First-principles data

According to HSE, Si_i in cubic CaF2 [Fm-3m] (remark: this charge state isn't settled) has a minimum Si–F interatomic distance in charge state +4 of 1.66 Å, a minimum Si–F interatomic distance in charge state +2 of 1.81 Å, a minimum Si–F interatomic distance in charge state 0 of 2.07 Å, a minimum Si–F interatomic distance in charge state -1 of 1.84 Å, a minimum Si–F interatomic distance in charge state -2 of 1.96 Å and a minimum Si–Ca interatomic distance in charge state -3 of 2.61 Å.